First-principles data

| formula | space group | theory | formation energy [eV per atom] |
|---|---|---|---|
| WMo2TaAs6 | Cm | DFT-PBEsol | -0.30 |
| WSSe | P-6m2 | optB88-vdW | -0.79 |
| NbWTaAsP2 | Cm | MACE-MPA-0 (machine-learned potential) | -0.61 |
| InAl2Sb2As | P3m1 | DFT-PBEsol | -0.15 |